Calculated properties

| compound | space group | case | theory | remark | result |
|---|---|---|---|---|---|
| zinc oxide | - | Ga–vacancy defect pair (Ga_Zn–Va_Zn), total spin moment of 1 μB in the 0 charge state and 0 μB in the -1 charge state | HSE06 + one-dimensional multiphonon theory | from an extrapolated curve; near or past the s-wave limit, so it only shows fast capture; depends on where the coupling is taken; such values missed their lab check badly, and real capture can be far faster | σ_p(T = 300 K) for direct multiphonon capture of a hole at a defect of charge -1 4.4e-13 cm²; σ_p(T = 150 K) for direct multiphonon capture of a hole at a defect of charge -1 7.4e-13 cm²; σ_p(T = 450 K) for direct multiphonon capture of a hole at a defect of charge -1 3.5e-13 cm²; nonradiative hole capture coefficient at 300 K, direct multiphonon emission, for a centre initially in charge state -1 3.9e-06 cm³/s; E_a(σ_p) near 300 K, q = -1 before capture -0.02 eV |
| bixbyite indium oxide | Ia3̄, cubic | Hf–O defect pair (Hf_In–Oᵢ), ground-state configuration in each charge state | r2SCAN | not checked against measurements | charge-state +1 relaxation volume, Fermi level pinned to the valence band edge 6.4 Å³; relaxation volume for q = +1, E_F at the CBM 11.8 Å³; lower bound over defect orientations of the formation energy change per unit tensile biaxial strain in the (001) plane, charge +1, Fermi level at VBM -90 meV/%; maximum dE_f/dε over defect orientations for biaxial tensile strain in the (001) plane, q = +1, E_F at the VBM -37 meV/%; lowest slope of formation energy vs. tensile strain among defect orientations, uniaxial stress along [110], charge +1, Fermi level at the valence band maximum -54 meV/%; max. dE_f/dε over orientations (uniaxial stress ∥ [110], tensile ε > 0, q = +1, E_F = E_VBM) -3 meV/% |
| cubic yttrium oxide | - | H in an interstitial position (Hᵢ), net magnetization 1 μB (q = 0), 0 μB (q = -1), metastable geometry for q = 0 | DD-r2SCAN | one charge is never the lowest (negative U); such values missed their lab check | vertical transition energy for radiative electron capture, initial charge state 0 2.70 eV; vertical defect-to-conduction-band transition energy, initial charge -1 5.73 eV |
| protolytic elimination of HCl from SiCl(OH)₃ + H₂O to form Si(OH)₄ in the gas phase | - | - | r2SCAN-D4//ωB97X-D3(BJ) | the same calculation in ωB97M-V missed its lab check on activation energies; part of the path wasn't followed, so the barrier may be higher | activation enthalpy at 298 K relative to the separated reactants on the singlet surface 43.4 kJ mol⁻¹ |
| In-Ga-O in the amorphous phase (In:Ga at. ratio 1:2) | - | O atom (bonded to 3 Ga at 1.84 to 1.89 Å), defect-free, melt-quenched sample 6 | LAK on r2SCAN geometries | such values missed their lab check; a learned potential made the glass | oxygen-17 quadrupolar coupling C_Q 4.80 MHz |
| CdCl₂ on ZrSe₂ (antiparallel heterobilayer, AbC BaC stacking) | - | stacking written from the bottom layer up, anion sites capitalized, lattice mismatch fully accommodated by strain | HSE06-D3(BJ) on r2SCAN+rVV10 geometries | not checked against measurements; sensitive to the layer spacing, which this method didn't relax | energy measured from that of the AbC AcB stacking sequence 10.80 meV per unit cell |
| the reaction OC(O)CCO* → CC(O)O* + CO* on Ir(100) | - | - | r2SCAN+rVV10//rev-vdW-DF2 | not checked against measurements | surface reaction energy ΔE, each adsorbate in its own cell -0.98 eV |
| amorphous In-Ga-Zn-O (In:Ga:Zn = 5:1:3) | - | Zn atom (bonded to 4 O; 3.93 Å from the defect) at an O vacancy (charge 0; the missing O was bonded to 1 In, 1 Ga and 1 Zn; nearest metals Ga at 1.4 Å, Zn at 1.6 Å, In at 2.1 Å, Zn at 3.3 Å and Zn at 3.4 Å) | r2SCAN | such values missed their lab check; a learned potential made the glass | zinc-67 quadrupolar coupling C_Q -22.3 MHz; asymmetry parameter of the nuclear quadrupole interaction 0.89 |